First-principles data

The initial uptake of bis(cyclopentadienyl)ruthenium with no inhibitor on TiN(111), with a full layer of NH in the places of the next N versus amorphous SiO2 with 4.1 OH per nm² (precursor gas at 10 Pa) was studied in transition-state theory on rev-vdW-DF2//r2SCAN+rVV10 (no better than guessing on published processes) (remark: this method missed its lab check on sticking probabilities; first steps on ideal surfaces, not a film's selectivity; one patch of a glass that a learned potential made; the slab has a lower form; this approach missed its lab check on selectivity), where its log10 of the uptake rate on NH-covered TiN over that on SiO2 (150 °C) equals -14.7, its log10 of the uptake rate on NH-covered TiN over that on SiO2 (250 °C) equals -12.6 and its log10 of the uptake rate on NH-covered TiN over that on SiO2 (350 °C) equals -11.1.